Sr$_2$Zn$_3$Sn (#69)
functional: r2SCAN
absorption cross section per unit volume of a small sphere in water from 400 to 700 nm: 30 μm²/μm³
absorption cross section per unit volume of a small sphere in water from 700 to 1350 nm: 5.5 μm²/μm³

Ba3Ga2Ge4O14 (P321)
functional: r2SCAN shifted to the HSE06 gap
long-wavelength refractive index: 1.80
electronic dielectric constant: 3.25
index of refraction at 589 nm: 1.83
birefringence in the long-wavelength limit: 0.014
double refraction for 589 nm light: 0.014
Abbe number (ν$_d$): 47

RbMnPaSe4 (P21/m)
functional: r2SCAN+rVV10
mean Bader effective charge Q$_B$ of Rb: 0.83 e
mean Bader effective charge Q$_B$ of Mn: 1.04 e
mean Bader effective charge Q$_B$ of Pa: 2.16 e
mean Bader effective charge Q$_B$ of Se: -1.01 e

Hf$_4$Mo$_2$Ga$_3$C$_3$ (#15)
functional: r2SCAN
volume per atom: 14.9 Å³ per atom

K3Ce2HfS6 (C2/m)
functional: r2SCAN+rVV10
electronic density of states N(E$_F$) with SO coupling: 0.49 per eV per atom

Hf$_2$Pd$_3$Pt (#99)
functional: r2SCAN
real part ε$_1$ of the complex permittivity for 633 nm light: 5.3
ε$_2$ at 633 nm: 10

IrPd$_4$Al$_5$ (#123)
functional: r2SCAN
electronic density of states N(E$_F$) with SO coupling: 0.27 per eV per atom

YAgSnS$_4$ (#74), 119Sn Mössbauer spectroscopy
functional: r2SCAN
isomer shift (IS) at the Sn site relative to CaSnO$_3$ or SnO$_2$: 1.19 mm/s
electric quadrupole splitting at the tin nucleus: 0.37 mm/s
EFG V$_{zz}$ (Sn): -4.28 ×10²¹ V/m²
η of the EFG at Sn: 0.59